DFT results

[r2SCAN] lithium aluminum tin fluoride (LiAlSn2F12) (R-3, no. 148): magnetic moment per atom = 0.00 μ_B/atom